Crystal & Space group & Theory & Remark & Energy of mixing from SrMg5Se6 and SrMg5S6 in the C2/m structure [meV/atom] \\
\hline
SrMg5SeS5 & P1 & DFT (LDA) & doubtful: it includes the strain energy of another functional's geometry & 6.139 \\